Simulation summary

[LAK ΔSCF on r2SCAN geometries] (010)-oriented monoclinic ZrO2 between two (001)-oriented TiN electrodes with O added at an areal density of 5.5 nm⁻², Zr atom (bonded to 7 O at 2.08 to 2.34 Å; 2.6 Å from the defect's centre; 2.9 Å into the monoclinic ZrO2(010) from the electrode's outer plane) at interstitial H (2.0 Å into the monoclinic ZrO2(010) from the electrode's outer plane) in a stack (remark: atoms' shifts narrowly missed their lab check; one small model of the interface; a final state screened by an electron from the metal, up to 1 eV under the poorly screened one; the oxide's binding energies are probably too high): difference of the Zr 3d binding energy from that of gaseous ZrF4 (the solid's counted from the Fermi level, and the gas's from the vacuum level) = -8.99 eV